Computed values

* ZnO, aluminum-silver pair (Al_{Zn}–Ag_{Zn}), charge +1, spin 1/2, about C1 symmetry, nucleus: Ag with 4 O at 2.10 to 2.40 Å, part of the defect and with the most spin: PBEsol on HSE06 geometries (remark: transition-metal guests' couplings missed their lab check; the orbital term is left out, and may be large) Fermi contact term a for ¹⁰⁷Ag 37.2 MHz, ¹⁰⁷Ag dipolar hyperfine coupling T (A∥ = a_iso + 2T) 20.0 MHz